Calculated properties

Compound; Symmetry; Case; Method; Remark; Result
CsCo2S2(100) surface; I4/mmm; slab thickness = 5.6 Å; r2SCAN meta-GGA; -; "DOS near EF (about ±0.2 eV) 0.681 states/eV per atom; spin polarisation near the Fermi level -25.60 %; highest spin moment of any atom 1.349 μ_B"
Y3ZnGa2; -; (110) film, approx. thickness 10 Å, In instead of the outermost Ga; GGA-PBEsol; -; DOS near EF (about ±0.2 eV) 0.719 states/eV per atom
MoRhP(010) surface; Pnma; slab thickness = 3.9 Å; HISS; -; DOS near EF (about ±0.2 eV) 0.684 states/eV per atom
gallium-III(001) surface; I4/mmm; slab thickness = 11.2 Å; GGA-PBEsol; doubtful; DOS near EF (about ±0.2 eV) 0.324 states/eV per atom
full-Heusler ScPd2Sn(110) surface; -; slab thickness = 9.2 Å; HSE06 hybrid DFT; -; DOS near EF (about ±0.2 eV) 0.467 states/eV per atom
MgScGa(10-10) surface; P63/mmc; slab thickness = 8.2 Å; GGA-PBEsol; -; DOS near EF (about ±0.2 eV) 1.059 states/eV per atom
ruthenium diboride(100) surface; Pmmn; slab thickness = 14.3 Å; GAM; -; DOS near EF (about ±0.2 eV) 0.256 states/eV per atom
VTlF2; -; (11-20) film, film thickness ~10 Å, plane indexed on the ordered lattice, Ga replacing the outermost Tl atoms; r2SCAN meta-GGA; doubtful; "DOS near EF (about ±0.2 eV) 0.167 states/eV per atom; spin polarisation near the Fermi level 10.25 %"
TiPdNiSn(110) surface; F-43m; slab thickness = 8.8 Å; HSE06 hybrid DFT; -; DOS near EF (about ±0.2 eV) 0.528 states/eV per atom
Ti2Al; P-62m; -; r2SCAN meta-GGA; -; DOS near EF (about ±0.2 eV) 0.590 states/eV per atom
Pd4Si(101) surface; P4/nbm; slab thickness = 9.1 Å; r2SCAN meta-GGA; -; DOS near EF (about ±0.2 eV) 0.392 states/eV per atom
Co4Ni8Cu(100) surface; C2/m; slab thickness = 11.6 Å; r2SCAN meta-GGA; -; "DOS near EF (about ±0.2 eV) 0.963 states/eV per atom; spin polarisation near the Fermi level -69.55 %; highest spin moment of any atom 2.135 μ_B"
Ca2AlSi; -; (010) film, about 11 Å thick (on the ordered crystal's own axes); HISS; -; DOS near EF (about ±0.2 eV) 0.303 states/eV per atom
Mo6Ag; Fmmm; -; HSE06 hybrid DFT; -; DOS near EF (about ±0.2 eV) 0.471 states/eV per atom
Mn3Sn; P63/mmc; (0001) surface, 6.4 Å film; r2SCAN meta-GGA; -; "DOS near EF (about ±0.2 eV) 0.913 states/eV per atom; spin polarisation near the Fermi level -38.61 %; highest spin moment of any atom 3.446 μ_B"
La2PdIn2; C2/m; -; r2SCAN meta-GGA; -; DOS near EF (about ±0.2 eV) 0.708 states/eV per atom
L12 TiRh3(111) surface; -; slab thickness = 6.6 Å; optB88-vdW; -; DOS near EF (about ±0.2 eV) 1.258 states/eV per atom
W2Mo; -; (101) film, slab thickness ca. 12 Å, Miller indices {310} in the underlying cubic lattice, V substitution at the outermost W positions; r2SCAN meta-GGA; -; DOS near EF (about ±0.2 eV) 0.665 states/eV per atom
Fe5Pt2Pd2Ni(110) surface; P4mm; slab thickness = 3.7 Å; r2SCAN meta-GGA; -; "DOS near EF (about ±0.2 eV) 0.769 states/eV per atom; spin polarisation near the Fermi level -63.78 %; highest spin moment of any atom 3.417 μ_B"
CuZn2Al; -; (100) film, film thickness ~9 Å, plane indexed on the ordered lattice, Ga replacing the outermost Al atoms; HSE06 hybrid DFT; doubtful; DOS near EF (about ±0.2 eV) 0.253 states/eV per atom
La2CuSi2; C2/m; (010) surface, 4.2 Å film; HISS; doubtful; DOS near EF (about ±0.2 eV) 0.580 states/eV per atom
ScAu5; P-62m; -; WC; -; DOS near EF (about ±0.2 eV) 0.500 states/eV per atom
ScV2(100) surface; I4/mmm; slab thickness = 7.9 Å; rev-vdW-DF2; -; DOS near EF (about ±0.2 eV) 1.409 states/eV per atom
aluminum(001) surface; P4132; slab thickness = 8.7 Å; r2SCAN meta-GGA; -; DOS near EF (about ±0.2 eV) 0.365 states/eV per atom
Ti3MoGa2(110) surface; P4/mmm; slab thickness = 4.5 Å; r2SCAN+SOC; -; DOS near EF (about ±0.2 eV) 1.262 states/eV per atom
AgCu6(110) surface; Immm; slab thickness = 4.2 Å; SG4; doubtful; DOS near EF (about ±0.2 eV) 0.357 states/eV per atom
La3B2N4(100) surface; Immm; slab thickness = 3.6 Å; GGA-PBEsol; -; DOS near EF (about ±0.2 eV) 0.508 states/eV per atom
ZnSnSbBi; R3m; -; r2SCAN+SOC; -; "DOS near EF (about ±0.2 eV) 0.166 states/eV per atom; mean carrier speed at the Fermi energy 4.913 10⁵ m/s"
V2PtNi8(100) surface; C2/m; slab thickness = 12.4 Å; vdW-DF3-opt2; -; DOS near EF (about ±0.2 eV) 1.154 states/eV per atom
Fe3Ge; Pm-3m; (311) surface, 4.3 Å film; GGA-PBEsol; doubtful: the cells may differ in a second way, such as a distortion that only some of them made, so their differences needn't come from the stated change; "DOS near EF (about ±0.2 eV) 0.798 states/eV per atom; spin polarisation near the Fermi level -22.33 %; highest spin moment of any atom 2.539 μ_B"
Y3PtZn2; P-3m1; -; r2SCAN meta-GGA; -; DOS near EF (about ±0.2 eV) 0.548 states/eV per atom
V2Ir3Al; P4/mmm; -; rMS-RPBEl; -; DOS near EF (about ±0.2 eV) 0.763 states/eV per atom